Computed values

According to r²SCAN, PtRhCoFe6Mn (P4mm) has a G of 85 GPa and a modulus of elasticity in tension of 223 GPa. According to r2SCAN+rVV10, Nb2O5(100) on a GaPO4(0001) substrate, fit 2 has a shortest interatomic distance across the interface of 1.80 Å and an interface dipole of -1.24 eV.